According to r²SCAN, Se-substituted GaAlAs$_2$ (P-4m2, 1.56% of As atoms replaced, dopant density 3.4×10²⁰ cm⁻³) (ordered alloy, periodically repeated neutral dopants, lattice constants fixed at the undoped r2SCAN values, no SOC) (remark: not checked against measurements) has an energy of the zone-centre electron valley measured from the conduction-band edge, without doping of 0.074 eV, a Γ-valley energy relative to the conduction band edge (doped minus undoped) of -0.011 eV, a conduction valley energy at k = 0.94·M (from Γ) relative to the CBM in the undoped host of 0.304 eV and a change on doping in the energy of the conduction valley at 0.94 of the way from Γ to M relative to the band edge of 0.015 eV.